Computed values

r²SCAN+rVV10 gives amorphous Hf0.53Sc0.47O1.765 (remark: a learned potential made the glass) a c_v (harmonic, 100 K) of 0.142 J/g·K, a c_v (harmonic, 150 K) of 0.221 J/g·K, a c_v (harmonic, 200 K) of 0.284 J/g·K, a c_v (harmonic, 250 K) of 0.330 J/g·K, a c_v (harmonic, 300 K) of 0.364 J/g·K and a c_v (harmonic, 400 K) of 0.406 J/g·K.

r²SCAN+rVV10 predicts that amorphous Ge0.36P0.11Se0.53 (remark: a learned potential made the glass) has a c_v (harmonic, 100 K) of 0.227 J/g·K, a c_v (harmonic, 150 K) of 0.277 J/g·K, a c_v (harmonic, 200 K) of 0.303 J/g·K, a c_v (harmonic, 250 K) of 0.318 J/g·K, a c_v (harmonic, 300 K) of 0.327 J/g·K and a c_v (harmonic, 400 K) of 0.336 J/g·K.

r²SCAN+rVV10 gives amorphous Hf0.72Sr0.28O1.72 (remark: a learned potential made the glass) a c_v (harmonic, 100 K) of 0.136 J/g·K, a c_v (harmonic, 150 K) of 0.194 J/g·K, a c_v (harmonic, 200 K) of 0.239 J/g·K, a c_v (harmonic, 250 K) of 0.271 J/g·K, a c_v (harmonic, 300 K) of 0.294 J/g·K and a c_v (harmonic, 400 K) of 0.324 J/g·K.

r²SCAN+rVV10 predicts that amorphous In0.57Hf0.25Zn0.18O1.535 (remark: a learned potential made the glass) has a c_v (harmonic, 500 K) of 0.393 J/g·K and a c_v (harmonic, 600 K) of 0.404 J/g·K.

r²SCAN+rVV10 predicts that amorphous Ge0.18Te0.34Se0.48 (remark: a learned potential made the glass) has a c_v (harmonic, 100 K) of 0.195 J/g·K, a c_v (harmonic, 150 K) of 0.226 J/g·K, a c_v (harmonic, 200 K) of 0.240 J/g·K, a c_v (harmonic, 250 K) of 0.248 J/g·K, a c_v (harmonic, 300 K) of 0.253 J/g·K and a c_v (harmonic, 400 K) of 0.258 J/g·K.

r²SCAN+rVV10 predicts that amorphous As0.36Se0.31S0.33 (remark: a learned potential made the glass) has a c_v (harmonic, 100 K) of 0.252 J/g·K, a c_v (harmonic, 150 K) of 0.310 J/g·K, a c_v (harmonic, 200 K) of 0.342 J/g·K, a c_v (harmonic, 250 K) of 0.361 J/g·K, a c_v (harmonic, 300 K) of 0.372 J/g·K and a c_v (harmonic, 400 K) of 0.385 J/g·K.

r²SCAN+rVV10 gives amorphous Si84Ba16 oxide (remark: a learned potential made the glass) a c_v (harmonic, 100 K) of 0.238 J/g·K, a c_v (harmonic, 150 K) of 0.351 J/g·K, a c_v (harmonic, 200 K) of 0.445 J/g·K, a c_v (harmonic, 250 K) of 0.522 J/g·K, a c_v (harmonic, 300 K) of 0.587 J/g·K and a c_v (harmonic, 400 K) of 0.687 J/g·K.

r2SCAN gives amorphous Co75B14Fe11 (remark: a learned potential made the glass) a c_v (harmonic, 500 K) of 0.459 J/g·K and a c_v (harmonic, 600 K) of 0.465 J/g·K.

r²SCAN+rVV10 predicts that amorphous SiLaZrOxNy (Si:La:Zr = 80:15:5, O:N = 65:35) (remark: a learned potential made the glass) has a c_v (harmonic, 500 K) of 0.723 J/g·K and a c_v (harmonic, 600 K) of 0.768 J/g·K.

r²SCAN+rVV10 predicts that amorphous HfAlZrOxNy (Hf:Al:Zr = 80:15:5, O:N = 73:27) (remark: a learned potential made the glass) has a c_v (harmonic, 500 K) of 0.334 J/g·K and a c_v (harmonic, 600 K) of 0.346 J/g·K.

r²SCAN+rVV10 gives amorphous Ti0.73Bi0.27O1.865 (remark: a learned potential made the glass) a c_v (harmonic, 500 K) of 0.524 J/g·K and a c_v (harmonic, 600 K) of 0.542 J/g·K.

r²SCAN+rVV10 predicts that amorphous C-H-Si-B (32 at.% H, 15 at.% Si and 10 at.% B, balance C, ρ = 2.327 g/cm³) (remark: a learned potential made the glass) has a c_v (harmonic, 500 K) of 1.40 J/g·K and a c_v (harmonic, 600 K) of 1.56 J/g·K.